r²SCAN+rVV10 predicts that one He atom on free-standing monolayer h-BN with a six-atom hole (one ring) whose 6 rim atoms each carry one H (in its physisorption well) has a maximum atomic displacement in the sheet of 0.14 angstrom and a net spin magnetisation of 0.00 μB.
r²SCAN+rVV10 predicts that one H2O molecule on free-standing graphene with a six-atom hole (one ring) whose 6 rim atoms are replaced by O (in its physisorption well) has a maximum atomic displacement in the sheet of 0.02 angstrom and a net spin magnetisation of 0.00 μB.
r²SCAN+rVV10 gives one H2 molecule on free-standing monolayer h-BN with a divacancy (dissociated and chemisorbed) (remark: bonds of the sheet break open; one such state, which may not be the lowest) a maximum atomic displacement in the sheet of 0.38 angstrom and a net spin magnetisation of 0.00 μB.
r²SCAN+rVV10 gives one N2 molecule on free-standing monolayer 1H-MoS2 with one S vacancy in the upper face (chemisorbed) (remark: one such state, which may not be the lowest) a maximum atomic displacement in the sheet of 0.07 angstrom and a net spin magnetisation of 2 μB.
r²SCAN+rVV10 predicts that one Ne atom on free-standing monolayer 1H-MoS2 with O in place of one S of the upper face (in its physisorption well on the upper side) has a maximum atomic displacement in the sheet of 0.01 angstrom and a net spin magnetisation of 0.00 μB.
r²SCAN+rVV10 gives one H2 molecule on free-standing pristine monolayer InSe (in its well within the opening) a maximum atomic displacement in the sheet of 0.12 angstrom and a net spin magnetisation of 0.00 μB.
r²SCAN+rVV10 predicts that one Xe atom on free-standing monolayer h-BN with a six-atom hole (one ring) whose 6 rim atoms each carry one H (permeation TS) has a maximum atomic displacement in the sheet of 1.78 angstrom, a deformation energy E_def of the sheet of 1.76 eV and a net spin magnetisation of 0.00 μB.